First-principles data

bare TiN(100), reaction RuCp2 → C10H9Ru* + H* (by C-H scission, with the H going to the surface's N; RuCp2 = bis(cyclopentadienyl)ruthenium), 1.16 nm² cell | r2SCAN+rVV10 | bond distance of the new H-N bond in the final state: 1.05 Å
otherwise clean GaN(10-10) surface, reaction CH3* → CH2* + H* (decomposition of an adsorbed fragment; the group's H moves to a surface N atom that is three or more bonds from its site, and its C atom bonds to a surface Ga atom that is two bonds from its site) at two bonded surface atoms (Ga-CH3 and N-H), 1.32 nm² cell | r2SCAN+rVV10 | product-state bond length of the newly formed H–N bond: 1.02 Å | product-state bond length of the newly formed C–Ga bond: 2.04 Å
β-Si₃N₄(0001) surface with 6.0 Cl atoms and 6.0 NH groups per nm², reaction aniline → NHPh* + H* (by N-H scission, opening one of the surface's Si-N bonds), 1.50 nm² cell | r2SCAN+rVV10 | bond distance of the new H-N bond in the final state: 1.01 Å | bond distance of the new N-Si bond in the final state: 1.71 Å